DFT results

We ran r2SCAN+SOC on a Pt₅Rh(110) slab [P4/mmm] (7.8 Å thick layer) and found that its work function φ is 5.55 eV.